- C$_{12}$H$_{4}$N$_{4}$S$_{3}$ in Pna2$_{1}$, No. 33, P = 3 GPa: r²SCAN+D3(BJ) (remark: without LO-TO splitting) maximum zone-center phonon frequency (no LO-TO splitting) 3246 cm⁻¹
- AlS$_{2}$ in P-1, No. 2, lattice fixed to that of GaS$_{2}$: HSE06+D3 bulk modulus 18 GPa
- Ba2Fe2OSe2F2 in I4/mmm: PBEsol+DMFT maximum PM-phase persistent d-shell moment 3.820 μB, largest instantaneous d-shell magnetic moment 3.845 μB
- CrAl3 in I4/mmm, -2% uniaxial strain along [001]: PBEsol+DMFT (remark: not the ground state) maximum PM-phase persistent d-shell moment 2.003 μB, largest instantaneous d-shell magnetic moment 2.661 μB